* Yb2CoNi3Si4 (C222): TM (remark: 4f moments left out) net magnetic moment 0.1 μB/atom
* RuFeIr4 (Pmmm), (110) surface, 8.7 Å film: r2SCAN meta-GGA net magnetic moment 0.5 μB/atom
* Heusler MnRu2Ga (Fm-3m): SOGGA (remark: not the ground state) net magnetic moment 0.5 μB/atom
* MgEr2 (I4/mmm): HISS net magnetic moment 1.7 μB/atom
* LaCo2 (P6/mmm), (11-20) surface, 5.8 Å film: HSE06 hybrid DFT (remark: doubtful: the cells may be in different spin or electronic states, so their differences needn't come from the stated change) net magnetic moment 1.0 μB/atom
* CoPtCuAl5(110) (P4mm), film 4.0 angstroms in thickness: r2SCAN+rVV10 net magnetic moment 0.1 μB/atom
* Sr3Fe2SnO9 (P-3m1): r2SCAN meta-GGA net magnetic moment 0.5 μB/atom
* TiMnFePt(110) (F-43m), film 6.4 angstroms in thickness: r2SCAN meta-GGA (remark: doubtful) net magnetic moment 1.2 μB/atom
* Sr2FeTaO6(010) (P21/c), film 8.4 angstroms in thickness: r2SCAN+rVV10 (remark: not the ground state) net magnetic moment 0.5 μB/atom
* Mg2Sc2MnS6, film, in (110) orientation,, about 10 Å thick, orientation given in the ordered crystal's axes, with tellurium in place of the outermost sulfur: mBEEF net magnetic moment 0.5 μB/atom
* MoZnInF6 (P312): DFT-LDA net magnetic moment 0.3 μB/atom
* ZnVO3 (Cmcm): DFT-LDA net magnetic moment 0.2 μB/atom
* CoCuInBi(110) (Pmc21), film 16.1 angstroms in thickness: r2SCAN meta-GGA net magnetic moment 0.3 μB/atom
* FeSb2O6(100) (P42/mnm), film 9.4 angstroms in thickness: DFT-LDA net magnetic moment 0.5 μB/atom
* TlMnAsI6(11-20) (P312), film 11.0 angstroms in thickness: r2SCAN meta-GGA net magnetic moment 0.6 μB/atom
* Zr2Fe8SiGe3 (Amm2): DFT (PBEsol) net magnetic moment 0.5 μB/atom
* LaSb, film, in (110) orientation,, about 15 Å thick, with gadolinium in place of the outermost lanthanum: r2SCAN meta-GGA net magnetic moment 1.5 μB/atom
* Ir4Co, (0001) film, about 11 Å thick ({111} on the underlying cubic axes), with Rh for the outermost Ir: LDA+SOC net magnetic moment 0.3 μB/atom
* Co2B (I4/mcm): OFR2 net magnetic moment 0.8 μB/atom; vs observed: saturation moment per atom = 0.507 μB (printed per 3d atom)
* V2Mo2S4Te3Se (Pm): r2SCAN+D3(BJ) net magnetic moment 0.2 μB/atom
* CeCuOTe(100) (P4/nmm), film 4.0 angstroms in thickness: DFT (PBEsol) net magnetic moment 0.2 μB/atom
* Cr2AlInSe6 (Cm): vdW-DF-cx net magnetic moment 0.6 μB/atom
* Co3AuSn2 (P-3m1), (10-10) surface, 3.7 Å film: HSE06 hybrid DFT net magnetic moment 1.0 μB/atom
* RhPd4Ni4(110) (I4/mmm), film 11.2 angstroms in thickness: HSE12 (remark: doubtful: the cells may be in different spin or electronic states, so their differences needn't come from the stated change) net magnetic moment 0.8 μB/atom